Calculated properties

Calculations on Pt migration by the vacancy mechanism in RuSi [Pm-3m] (on Ru's site, paired with a vacancy of Ru) with RPBE on r²SCAN geometries (remark: not checked against measurements; may not be converged with the cell's size) yield a solute–vacancy binding enthalpy at 0 K (positive when the pair is bound) of 0.36 eV.

Calculations on vacancy-assisted Ir migration in Ni2Al3 [P-3m1] (on Al's site, paired with a vacancy of Al) with optB86b-vdW on r²SCAN geometries (remark: not checked against measurements; the host rearranges differently round the pair and the lone vacancy; in the lowest pair an atom of Ni has filled the Al vacancy and left its own site empty) yield a solute–vacancy binding enthalpy at 0 K (positive when the pair is bound) of 0.51 eV.

Calculations on vacancy-assisted Os migration in ScAl [Pm-3m] (on Al's site, paired with a vacancy of Al) with DFT-r2SCAN (remark: not checked against measurements) yield a solute–vacancy binding enthalpy at 0 K (positive when the pair is bound) of 0.16 eV.

Calculations on vacancy-assisted Y migration in Ru2Al3 [I4/mmm] (on Ru's site, paired with a vacancy of Ru) with DFT-r2SCAN (remark: not checked against measurements) yield a solute–vacancy binding enthalpy at 0 K (positive when the pair is bound) of 1.14 eV.

With DFT-r2SCAN, we obtain for vacancy-assisted Ge migration in NbAl3 [I4/mmm] (on Al's site, paired with a vacancy of Al) (remark: not checked against measurements) a solute–vacancy binding enthalpy at 0 K (positive when the pair is bound) of 0.39 eV.

With DFT-r2SCAN, we obtain for vacancy-assisted Ru migration in TiSi [Pnma] (on Ti's site, paired with a vacancy of Ti, axes b < c < a) (remark: not checked against measurements) a solute–vacancy binding enthalpy at 0 K (positive when the pair is bound) of 0.52 eV.

With PBEsol on r²SCAN geometries, we obtain for vacancy-assisted Cr migration in IrSi [Pnma] (on Ir's site, paired with a vacancy of Ir, axes b < a < c) (remark: not checked against measurements) a solute–vacancy binding enthalpy at 0 K (positive when the pair is bound) of 0.11 eV.

With RPBE on r²SCAN geometries, we obtain for vacancy-assisted Ir migration in AuAl2 [Fm-3m] (on Al's site, paired with a vacancy of Al) (remark: not checked against measurements) a solute–vacancy binding enthalpy at 0 K (positive when the pair is bound) of 1.36 eV.